DFT results

* V2CSn [R-3m]: HSE06 (remark: without LO-TO splitting) highest-frequency Γ mode without LO–TO splitting 721 cm-1